compound & space group & experimental value & method & remark & result \\
\hline
Fe₂O₃ (iron sesquioxide) & Cm & Fe2O3 (γ, spinel, Fd-3m): saturation moment per atom = 0.46 μB & r2SCAN+U & the magnetic order is undecided & magnetic moment per atom 0.5 μB per atom \\
Ni(OH)₃ (nickel trihydroxide) & R3 & - & r2SCAN+U+rVV10 & - & magnetic moment per atom 0.1 μB per atom \\
MgCu₅Al₂ & P4/mmm & - & DFT-PBE & - & magnetic moment per atom 0.0 μB per atom \\
LiEuF₃ & R-3c & - & r2SCAN+U, with Eu²⁺ and U = 5 eV & - & bottom of the unoccupied 4f states (r2SCAN+U) 14.8 eV; uppermost filled 4f level position calculated with r2SCAN + Hubbard U 3.9 eV \\
Mn₃Ti₃O₈ & R-3m & - & DFT-r2SCAN & - & ρ 4.59 g/cm3; decomposition energy (negative if stable) 41 meV per atom; cohesion energy 6.01 eV/atom; Fermi-level density of states 0.21 per eV per atom \\
KCeTiO₄ & P4/nmm & - & r2SCAN+U & - & calculated minimum vertical gap between the valence and conduction bands 0.30 eV \\
FeVO₃ & Pna2₁ & - & a learned potential, on a structure that the potential relaxed and DFT didn't & - & mean atomic volume of the structure optimised with a machine-learned potential and not with DFT 10.52 Å³/atom; ΔE_f with both energy and relaxation from an ML potential instead of DFT -2.078 eV/atom; machine-learned force field energy above the hull of competing phases (MLFF-optimised geometry, not optimised by DFT) 83 meV per atom \\
ReMnSi & Pnma & - & DFT-r2SCAN & - & magnetic moment per atom 0.0 μB per atom \\